Within r²SCAN, Au1 Sn3 Sr3 (C2/m, No. 12) is found to have a λ⟨ω²⟩ (r2SCAN) of 32 meV² and a logarithmic average phonon frequency ω<sub>log</sub> in r2SCAN of 8.7 meV.
Within r²SCAN, ZrN (P63/mmc) is found to have a λ⟨ω²⟩ (r2SCAN) of 288 meV², a logarithmic average phonon frequency ω<sub>log</sub> in r2SCAN of 35.3 meV and a clean-limit depairing current density of 0.00 MA/cm².
Within r²SCAN, C3 N4 Ti8 (C2/m, No. 12) is found to have a λ⟨ω²⟩ (r2SCAN) of 722 meV² and a logarithmic average phonon frequency ω<sub>log</sub> in r2SCAN of 40.9 meV.
Within r²SCAN, Bi2 Sc3 Se1 (Fddd, No. 70) is found to have a λ⟨ω²⟩ (r2SCAN) of 95 meV² and an ω<sub>log</sub> of 16.0 meV.